Computed values

- AuBi2As (R-3m, No. 166): r2SCAN+rVV10 magnitude of CQ(As) 4.10 MHz, position of the highest-frequency peak in the arsenic NQR spectrum 2.05 MHz
- SrGa2Al6 (P4/mmm, No. 123): DFT (r2SCAN) magnitude of CQ(Ga) 2.48 MHz, position of the highest-frequency peak in the gallium NQR spectrum 1.24 MHz
- Rb2TiI4Cl2 (C2/m, No. 12): r2SCAN+rVV10 magnitude of CQ(Ti) 30.4 MHz, position of the highest-frequency peak in the titanium NQR spectrum 6.51 MHz, principal component of the electric field gradient at the iodine site 31.7 ×10²¹ V/m², EFG asymmetry (I) 0.30, magnitude of CQ(I) 527 MHz, position of the highest-frequency peak in the iodine NQR spectrum 155 MHz
- C28H32Cl2MnN8O2 (P-1, No. 2): r2SCAN+rVV10 magnitude of CQ(O) 8.41 MHz, position of the highest-frequency peak in the oxygen NQR spectrum 2.35 MHz, principal component of the electric field gradient at the chlorine site 2.42 ×10²¹ V/m², EFG asymmetry (Cl) 0.35, magnitude of CQ(Cl) 4.79 MHz, position of the highest-frequency peak in the chlorine NQR spectrum 2.44 MHz
- C6H10Br2Cl2CuN8 (P2_1/c, No. 14): r2SCAN+rVV10 magnitude of CQ(Br) 199 MHz, position of the highest-frequency peak in the bromine NQR spectrum 99.6 MHz, principal component of the electric field gradient at the chlorine site 36.1 ×10²¹ V/m², EFG asymmetry (Cl) 0.02, magnitude of CQ(Cl) 71.2 MHz, position of the highest-frequency peak in the chlorine NQR spectrum 35.6 MHz
- Zr4NiIr (I422): DFT (r2SCAN) magnitude of CQ(Ni) 4.62 MHz, position of the highest-frequency peak in the nickel NQR spectrum 2.31 MHz
- Zn2(BO3)(OH) (P2_1, No. 4): DFT (r2SCAN) magnitude of CQ(B) 2.56 MHz, position of the highest-frequency peak in the boron NQR spectrum 1.28 MHz
- TiTaPd2 (P4/mmm): DFT (r2SCAN) magnitude of CQ(Ta) 126 MHz, position of the highest-frequency peak in the tantalum NQR spectrum 27.0 MHz, principal component of the electric field gradient at the palladium site -2.00 ×10²¹ V/m², EFG asymmetry (Pd) 0.00, magnitude of CQ(Pd) 31.9 MHz, position of the highest-frequency peak in the palladium NQR spectrum 9.58 MHz
- Hf2Ni2Rh4B (I4/mmm, No. 139): DFT (r2SCAN) magnitude of CQ(Ni) 3.02 MHz, position of the highest-frequency peak in the nickel NQR spectrum 1.51 MHz, principal component of the electric field gradient at the rhodium site -4.94 ×10²¹ V/m², EFG asymmetry (Rh) 0.61, principal component of the electric field gradient at the boron site 0.21 ×10²¹ V/m², EFG asymmetry (B) 0.00
- Ca8In2Bi (C2/m, No. 12): DFT (r2SCAN) magnitude of CQ(Bi) 134 MHz, position of the highest-frequency peak in the bismuth NQR spectrum 21.3 MHz
- YbHCl (P4/nmm, No. 129): DFT (r2SCAN) magnitude of CQ(Cl) 3.06 MHz, position of the highest-frequency peak in the chlorine NQR spectrum 1.53 MHz
- Ba2CuF6 (Cmce, No. 64): r2SCAN+U magnitude of CQ(Cu) 106 MHz, position of the highest-frequency peak in the copper NQR spectrum 53.9 MHz
- CsPdNpTe3 (P2_1/m, No. 11): r2SCAN+rVV10 magnitude of CQ(Pd) 169 MHz, position of the highest-frequency peak in the palladium NQR spectrum 45.4 MHz
- KCuNpCl6 (P-31c, No. 163): r2SCAN+U+rVV10 magnitude of CQ(Cu) 1.98 MHz, position of the highest-frequency peak in the copper NQR spectrum 0.989 MHz, principal component of the electric field gradient at the chlorine site -4.94 ×10²¹ V/m², EFG asymmetry (Cl) 0.30, magnitude of CQ(Cl) 9.77 MHz, position of the highest-frequency peak in the chlorine NQR spectrum 4.96 MHz
- SrNi2(PO4)2·2H2O (C2/m, No. 12): r2SCAN+U magnitude of CQ(Ni) 4.68 MHz, position of the highest-frequency peak in the nickel NQR spectrum 2.48 MHz, principal component of the electric field gradient at the phosphorus site 1.44 ×10²¹ V/m², EFG asymmetry (P) 0.70
- copper(II) fluorosulfate (P-1, No. 2): r2SCAN+U+rVV10 magnitude of CQ(S) 13.1 MHz, position of the highest-frequency peak in the sulfur NQR spectrum 6.66 MHz, principal component of the electric field gradient at the fluorine site 24.6 ×10²¹ V/m², EFG asymmetry (F) 0.01
- UPd2Ga (Pnma, No. 62): DFT (r2SCAN) magnitude of CQ(Ga) 20.5 MHz, position of the highest-frequency peak in the gallium NQR spectrum 10.3 MHz
- MgCuAs (P4/nmm, No. 129): DFT (r2SCAN) magnitude of CQ(Cu) 3.54 MHz, position of the highest-frequency peak in the copper NQR spectrum 1.77 MHz, principal component of the electric field gradient at the arsenic site 3.23 ×10²¹ V/m², EFG asymmetry (As) 0.00, magnitude of CQ(As) 24.3 MHz, position of the highest-frequency peak in the arsenic NQR spectrum 12.2 MHz
- BaRuRhGe2 (I-4m2, No. 119): DFT (r2SCAN) magnitude of CQ(Ge) 34.8 MHz, position of the highest-frequency peak in the germanium NQR spectrum 5.62 MHz
- C12H16Cd5Cl2N28O2 (P-1, No. 2): r2SCAN+rVV10 magnitude of CQ(Cl) 14.7 MHz, position of the highest-frequency peak in the chlorine NQR spectrum 7.40 MHz
- PdCrPaO6 (P-31c): DFT (r2SCAN) magnitude of CQ(O) 7.81 MHz, position of the highest-frequency peak in the oxygen NQR spectrum 2.22 MHz
- Sr2La2Cu3FeO10 (Pbam, No. 55): r2SCAN+U magnitude of CQ(La) 61.8 MHz, position of the highest-frequency peak in the lanthanum NQR spectrum 12.9 MHz, principal component of the electric field gradient at the iron site -2.93 ×10²¹ V/m², EFG asymmetry (Fe) 0.75
- BaLa2Zn3 (P4/mmm): DFT (r2SCAN) magnitude of CQ(La) 25.3 MHz, position of the highest-frequency peak in the lanthanum NQR spectrum 5.42 MHz
- Sr2Pt4Ge3Bi (P-4m2, No. 115): DFT (r2SCAN) magnitude of CQ(Bi) 389 MHz, position of the highest-frequency peak in the bismuth NQR spectrum 64.8 MHz